Calculated properties

crystal & space group & case & theory & binding energy of one added O atom [eV] & volume that one added O atom takes up [Å³] & change of the cell's net moment with one O atom added [μB] \\
\hline
B10 Ba2 O17 & P$\bar{1}$, #2 & interstitial oxygen & DFT-r2SCAN & -1.22 & 0.2 & 0.00 \\
Cu1 N2 Zr4 & Cmcm, #63 & interstitial oxygen & DFT-r2SCAN & 4.35 & 6.5 & 0.00 \\